Computed values

C15H13NO5S [P-1] / r²SCAN+rVV10 / ⟨V_Bader⟩(C): 10.1 Å³ / ⟨V_Bader⟩(H): 5.9 Å³ / ⟨V_Bader⟩(O): 16.8 Å³ / ⟨V_Bader⟩(N): 7.1 Å³ / ⟨V_Bader⟩(S): 15.7 Å³
Ba3Sr3Zn4 [Amm2] / r2SCAN meta-GGA / ⟨V_Bader⟩(Ba): 36.5 Å³ / ⟨V_Bader⟩(Sr): 30.8 Å³ / ⟨V_Bader⟩(Zn): 42.2 Å³
orthorhombic neodymium cobaltite [Pnma] / r²SCAN+U / ⟨V_Bader⟩(Nd): 15.0 Å³ / ⟨V_Bader⟩(Co): 7.0 Å³ / ⟨V_Bader⟩(O): 10.6 Å³
Zn2Mn3O8 [Pmn21] / r²SCAN+U / ⟨V_Bader⟩(Zn): 9.6 Å³ / ⟨V_Bader⟩(Mn): 6.7 Å³ / ⟨V_Bader⟩(O): 11.6 Å³
layered LiFe(SO4)(OH) / r²SCAN+U / ⟨V_Bader⟩(Li): 3.2 Å³ / ⟨V_Bader⟩(Fe): 10.0 Å³ / ⟨V_Bader⟩(H): 1.8 Å³ / ⟨V_Bader⟩(S): 3.4 Å³ / ⟨V_Bader⟩(O): 14.7 Å³
Sr2NiRh3 [R-3m] / r2SCAN meta-GGA / ⟨V_Bader⟩(Sr): 16.5 Å³ / ⟨V_Bader⟩(Ni): 15.6 Å³ / ⟨V_Bader⟩(Rh): 20.6 Å³
Pt3AuSn6 [R-3m] / r2SCAN meta-GGA / ⟨V_Bader⟩(Pt): 24.0 Å³ / ⟨V_Bader⟩(Au): 24.4 Å³ / ⟨V_Bader⟩(Sn): 21.1 Å³
Mg2Mn3O7 [P-1] / r²SCAN+U / ⟨V_Bader⟩(Mg): 5.0 Å³ / ⟨V_Bader⟩(Mn): 7.4 Å³ / ⟨V_Bader⟩(O): 13.6 Å³
Mg3Ru2Ga3 [P-62m] / r2SCAN meta-GGA / ⟨V_Bader⟩(Mg): 7.6 Å³ / ⟨V_Bader⟩(Ru): 21.5 Å³ / ⟨V_Bader⟩(Ga): 20.3 Å³
CaLaAg4Si4 [P4/mmm] / r2SCAN meta-GGA / ⟨V_Bader⟩(Ca): 13.9 Å³ / ⟨V_Bader⟩(La): 21.8 Å³ / ⟨V_Bader⟩(Ag): 19.9 Å³ / ⟨V_Bader⟩(Si): 19.6 Å³
La2YCu2Ga2 [R-3m] / r2SCAN meta-GGA / ⟨V_Bader⟩(La): 27.1 Å³ / ⟨V_Bader⟩(Y): 15.7 Å³ / ⟨V_Bader⟩(Cu): 19.3 Å³ / ⟨V_Bader⟩(Ga): 22.3 Å³
PbLa2F8 [C2/m] / r2SCAN meta-GGA / ⟨V_Bader⟩(Pb): 20.0 Å³ / ⟨V_Bader⟩(La): 17.1 Å³ / ⟨V_Bader⟩(F): 13.1 Å³
RuRh8 [I4/mmm] / r2SCAN meta-GGA / ⟨V_Bader⟩(Ru): 13.2 Å³ / ⟨V_Bader⟩(Rh): 13.8 Å³
NaTl3(SeO4)2 [P-3m1] / r2SCAN meta-GGA / ⟨V_Bader⟩(Na): 8.7 Å³ / ⟨V_Bader⟩(Tl): 27.8 Å³ / ⟨V_Bader⟩(Se): 8.1 Å³ / ⟨V_Bader⟩(O): 16.3 Å³
Sr4Al6MoO16 [I-4m2] / r2SCAN meta-GGA / ⟨V_Bader⟩(Sr): 18.4 Å³ / ⟨V_Bader⟩(Al): 3.5 Å³ / ⟨V_Bader⟩(Mo): 12.1 Å³ / ⟨V_Bader⟩(O): 19.7 Å³
ZrO2 [P4/n] / r2SCAN meta-GGA / ⟨V_Bader⟩(Zr): 9.8 Å³ / ⟨V_Bader⟩(O): 11.5 Å³